DFT results

* monoclinic In$_{3}$PAsSb (space group Pm, monoclinic), -2% biaxial strain in the (001) plane: DFT-r2SCAN computed bandgap 0.00 eV